Computed values

r2SCAN meta-GGA run on orthorhombic SnGeSi10 in Pmm2, point defect Pb(Si) (site 8 of 10), on 1 of 20 sublattice sites finished: substitution energy E_sub = 1.09 eV
GGA-PBEsol run on orthorhombic Sr4Fe4O11 in Cmmm, point defect Se(O) (site 2 of 3), on 1 of 22 sublattice sites (remark: not the ground state) finished: substitution energy E_sub = 4.85 eV
DFT-LDA run on orthorhombic Al2O3 (alumina) in Pbcn, point defect Ir(Al), on 1 of 16 sublattice sites (remark: doubtful: it includes the strain energy of another functional's geometry) finished: substitution energy E_sub = 7.44 eV
HSE06 hybrid DFT run on Ag4HgGe2S7 in Cc, Au substituting for Ag (site 2 of 4), 1 in 8 finished: substitution energy E_sub = 0.45 eV
r2SCAN meta-GGA run on tetragonal Fe2Ge3 in P-4c2, point defect Bi(Ge) (5-fold site), on 1 of 24 sublattice sites (remark: doubtful: the cells may be in different spin or electronic states, so their differences needn't come from the stated change) finished: substitution energy E_sub = -0.15 eV
MACE-MPA-0 (machine-learned potential) run on trigonal TiMo3S2Te6 in P3m1, point defect As(Te) (site 1 of 6), on 1 of 24 sublattice sites (remark: doubtful: it includes the strain energy of another functional's geometry) finished: substitution energy E_sub = 0.39 eV
r2SCAN meta-GGA run on y-yttrium disilicate, point defect Nb(Si) (site 2 of 2), on 1 of 8 sublattice sites finished: substitution energy E_sub = 2.81 eV
r2SCAN meta-GGA run on trigonal Mg2SiO4 (magnesium orthosilicate) in P-3m1, point defect Cu(Mg) (site 2 of 2), on 1 of 12 sublattice sites finished: substitution energy E_sub = 5.14 eV
GGA-PBEsol run on trigonal Hg2Zn4S3Se3 in P3m1, point defect Bi(Hg) (site 2 of 2), on 1 of 8 sublattice sites finished: substitution energy E_sub = 1.20 eV
AM05 run on NbW3CN3 in P-6m2, Sb substituting for W, 1 in 9 (remark: doubtful: it includes the strain energy of another functional's geometry) finished: substitution energy E_sub = 4.83 eV
HSE06 hybrid DFT run on AlN in F-43m, Pd substituting for Al, 1 in 27 finished: substitution energy E_sub = 7.12 eV
GGA-PBEsol run on triclinic InGa3Al2As6 in P1, point defect Ge(As) (site 6 of 6), on 1 of 12 sublattice sites finished: substitution energy E_sub = 1.51 eV
r2SCAN meta-GGA run on wolframite-type MgWO4 in P2/c, Bi substituting for W, 1 in 8 (remark: doubtful: two programs disagree under PBEsol) finished: substitution energy E_sub = 8.52 eV
GGA-PBEsol run on Bi2S2Se, point defect Br(Se) in a sheet, on 1 of 7 sublattice sites finished: substitution energy E_sub = 0.09 eV
rMS-RPBEl run on CaF2-type nickel disilicide, point defect Re(Ni), on 1 of 8 sublattice sites finished: substitution energy E_sub = 1.27 eV
GGA-PBEsol run on cubic WO3 (tungsten trioxide) in Pm-3m, point defect Cd(W), on 1 of 8 sublattice sites finished: substitution energy E_sub = 11.98 eV
MACE-MPA-0 (machine-learned potential) run on tetragonal Ti3Cu2Al in P4/mmm, point defect Co(Cu), on 1 of 8 sublattice sites finished: substitution energy E_sub = -0.41 eV
HSE06 hybrid DFT run on Ti4IrCo in P4/mmm, W substituting for Ti (next to 4 Co, 1 Ir and 9 Ti), 1 in 16 (remark: doubtful) finished: substitution energy E_sub = 0.37 eV
SevenNet-l3i5+D3(BJ) (machine-learned potential) run on stannite copper cadmium tin sulfide in I-42m, point defect Si(Sn), on 1 of 4 sublattice sites finished: substitution energy E_sub = -0.72 eV
r²SCAN+D3(BJ)-ATM run on Ga2Al2N3As in P1, Ge substituting for As (next to 1 Al and 3 Ga), 1 in 4 (remark: doubtful: it includes the strain energy of another functional's geometry) finished: substitution energy E_sub = 0.90 eV
r²SCAN+SOC run on tetragonal LaAg6Al2 in P4/mmm, point defect Ga(Al), on 1 of 8 sublattice sites (remark: doubtful: it includes the strain energy of another functional's geometry) finished: substitution energy E_sub = -0.18 eV
r2SCAN meta-GGA run on orthorhombic IrCuAl2 in Cmme, point defect Ga(Al) (14-fold site), on 1 of 24 sublattice sites finished: substitution energy E_sub = 0.79 eV
PET-OMat-S (machine-learned potential) run on orthorhombic ordered PbS0.5Te0.5 in Pmc21, point defect Bi(Pb) (6-fold site), on 1 of 16 sublattice sites (remark: doubtful: it relaxed to a cell whose proportions differ from the given one's by over 8%) finished: substitution energy E_sub = 0.81 eV
r2SCAN meta-GGA run on monoclinic ordered SnSe0.25Te0.75 in P2/c, point defect N(Se), on 1 of 4 sublattice sites (remark: doubtful: the cells may differ in a second way, such as a distortion that only some of them made, so their differences needn't come from the stated change) finished: substitution energy E_sub = 2.09 eV